{"formula": "InGaZnO4 (amorphous, quench rate = 3 K/ps)", "case": "O atom (bonded to 1 In, 1 Ga and 2 Zn at 1.84 to 2.36 Å), defect-free quenched configuration #4", "xc": "r²SCAN with semicore states", "remark": "such values missed their lab check; a learned potential made the glass", "quadrupole coupling C_Q of ¹⁷O [MHz]": -3.89}